| Crystal | Case | Method | Remark | Δ(2γ_int) per solute atom in the Rice-Wang model, solute on the CuAl2 fracture surface (negative = embrittling) [eV] |
|---|---|---|---|---|
| Ru replacing Al at the θ-CuAl2(001)/WC-type TaN(0001) coincidence interface (Al-terminated CuAl2, Ta-terminated TaN) | Γ = 1/1.08 atoms/nm², 3:15 interface supercell, twisted by 15°, TaN lattice strained 0.1% and -3.7% | RPBE | the same calculation in r2SCAN missed its lab check; an idealized interface, with no sites tried inside the TaN; the conductor would break within itself first; the fracture surfaces are metastable | -1.02 |